1. a-InGaZnO4 (low density, 5.53 g/cc), Ga atom (neighbours O at 1.83, 1.83 and 1.86 Å; H at 1.67 Å; nearest metal In at 3.03 Å; 1.67 Å from the defect) at an O vacancy holding two H (charge +2; as one H on metal and a hydroxyl; the missing O was bonded to 2 In, 1 Ga and 1 Zn; nearest metals Ga at 1.7 Å, Zn at 2.0 Å, In at 2.6 Å, In at 2.9 Å and Ga at 3.1 Å): DFT-r2SCAN (remark: such values missed their lab check; a learned potential made the glass) ⁷¹Ga quadrupole coupling C_Q (eQV_zz/h) -15.5 MHz, asymmetry parameter η of the electric field gradient tensor 0.62
2. amorphous multicomponent oxide with In, Ga and Zn cations in a mole ratio of 2:1:1, Ga atom (bonded to 4 O; 2.47 Å from the defect) at an O vacancy holding two H (charge 0; as two H on metals; the missing O was bonded to 1 In, 1 Ga and 2 Zn; nearest metals In at 1.9 Å, Ga at 2.0 Å, Zn at 2.1 Å, Zn at 2.2 Å and Zn at 3.6 Å): DFT-r2SCAN (remark: such values missed their lab check; a learned potential made the glass) ⁷¹Ga quadrupole coupling C_Q (eQV_zz/h) 13.1 MHz, asymmetry parameter η of the electric field gradient tensor 0.77